Calculated properties

RbAg2Be2F7 [R32] by DFT-r2SCAN -> volume 14.8 Å³/atom
Au4Pd5Mo [#123] by DFT-r2SCAN -> formation energy -0.09 eV/atom